Simulation summary

| Crystal | System | Functional | Remark | Area-normalised change in total energy [meV/Å^2] | Change in the electrostatic potential jump across the slab (upper minus lower vacuum) [V] | Shift of the HfS2 valence band maximum relative to that of the polar layer [eV] | Average ESP shift at HfS2 sites relative to polar-layer sites [V] |
|---|---|---|---|---|---|---|---|
| 1L-HfS2 on polar 1L-CuBiP2S6 | √3×√3 matched to 1×1, rotated by 30°, polar layer strained for commensurability, going from polar dipole away from HfS2 to polar dipole toward it | optB86b-vdW | not checked against measurements | -1.05 | 0.605 | -0.311 | 0.340 |